At the LDA level, a two-dimensional crystal of In2SeS (+4% uniaxial strain in its plane, at right angles to a shortest lattice vector, other dimensions held) (remark: doubtful) shows an orientationally averaged effective hole mass (harmonic average) of 2.754 m0.
At the PBE level, MgCdZn2O4 (magnesium cadmium zinc oxide) in P3m1, trigonal (-1% biaxial strain in the (11-20) plane) shows an orientationally averaged effective hole mass (harmonic average) of 0.775 m0.
At the LDA+U level, ZnSnO3 (zinc tin oxide) in R32, rhombohedral (at 7.5 GPa) shows an orientationally averaged effective hole mass (harmonic average) of 1.703 m0.
According to r²SCAN, TiSiC2 in P6_3mc, hexagonal has an orientationally averaged effective hole mass (harmonic average) of 0.821 m0.
According to LDA, h-BN in P63/mmc (+1.2% biaxial strain in the (0001) plane) (remark: doubtful) has an orientationally averaged effective hole mass (harmonic average) of 0.914 m0.
According to r²SCAN, SrTi2SnO6 in R32 has an orientationally averaged effective hole mass (harmonic average) of 0.954 m0.
At the GLLB-SC level, MgZnTe2 (magnesium zinc telluride) in P3m1, trigonal shows an orientationally averaged effective hole mass (harmonic average) of 0.362 m0.
At the PBE+D3(BJ) level, W2Mo2S7Se in P3m1 (-1.5% biaxial strain in the (0001) plane) shows an orientationally averaged effective hole mass (harmonic average) of 0.933 m0, an E(ε) − E(0) of 7.683 meV/atom and an average in-plane normal stress (+ tensile, − compressive) of -4.556 GPa.